Compound & Symmetry & Theory & Result & experiment \\
\hline
simple cubic P & - & r²SCAN+rVV10 & density ρ 3.58 g/cm3; signed distance to the hull of all other phases (positive above) 112 meV/atom; atomisation energy per atom 3.44 eV per atom; total density of states (TDOS) at E$_F$ 0.29 per eV per atom & P (phase not stated): cohesive energy 331 kJ/mol, or 3.43 eV per atom (atomization enthalpy at 0 K); P (white (cubic), I-43m): density 1.82 g/cm³ \\
orthorhombic Nb$_8$Fe & Fmmm & r²SCAN+rVV10 & density ρ 8.62 g/cm3; signed distance to the hull of all other phases (positive above) 56 meV/atom; atomisation energy per atom 6.52 eV per atom; total density of states (TDOS) at E$_F$ 1.10 per eV per atom & - \\
MgAlON & Pca21 & DFT-r2SCAN & density ρ 3.04 g/cm3; signed distance to the hull of all other phases (positive above) 85 meV/atom; atomisation energy per atom 5.45 eV per atom & - \\
Bi5Fe2O12 & C2/m & DFT-r2SCAN & density ρ 8.61 g/cm3; signed distance to the hull of all other phases (positive above) 43 meV/atom; atomisation energy per atom 4.15 eV per atom; total density of states (TDOS) at E$_F$ 0.20 per eV per atom & - \\
titanite-type CaAlSiO$_4$F & - & DFT-r2SCAN & density ρ 3.44 g/cm3; signed distance to the hull of all other phases (positive above) -1 meV/atom; atomisation energy per atom 6.26 eV per atom & - \\
tetragonal Rh$_4$Zn$_3$Sb & I4/mmm & DFT-r2SCAN & density ρ 10.73 g/cm3; signed distance to the hull of all other phases (positive above) -2 meV/atom; atomisation energy per atom 4.10 eV per atom; total density of states (TDOS) at E$_F$ 0.18 per eV per atom & - \\
SrIn2P2 & P63/mmc & DFT-r2SCAN & density ρ 4.77 g/cm3; signed distance to the hull of all other phases (positive above) -72 meV/atom; atomisation energy per atom 3.46 eV per atom & - \\
orthorhombic LiVSiO$_4$ & Cmcm & r²SCAN+U & density ρ 3.66 g/cm3; signed distance to the hull of all other phases (positive above) 9 meV/atom & - \\